We ran DFT-HSE06 on YTiS in P4/nmm and found that its atomic volume is 21 Å^3/atom. When Na3Ba2CaP2Sb in Amm2 is calculated with r²SCAN+D4, the static dielectric constant ε0 is 21.